Calculated properties

P6₃mc GaN(101̄0) with a P2/c InTaO₄(010) overlayer
functional: r2SCAN+rVV10
work of separation: 2.30 J/m²
shortest distance across: 1.91 Å
interface dipole: -0.785 eV

F4̄3m CdTe(100) with an I4̄2d AgAlTe₂(101) overlayer, fit 2
functional: r2SCAN+rVV10
work of separation: 0.610 J/m²
shortest distance across: 2.58 Å
interface dipole: -0.562 eV

Pm3̄m SrTiO₃(100) with a Fm3̄m CaF₂(110) overlayer, fit 4
functional: r2SCAN+rVV10
work of separation: 0.994 J/m²
shortest distance across: 2.03 Å
interface dipole: -1.34 eV

Fm-3m Rb2O(111) on Fm-3m NaH(100), fit 2
functional: r2SCAN+rVV10
work of separation: 0.143 J/m²
shortest distance across: 3.17 Å
interface dipole: -0.281 eV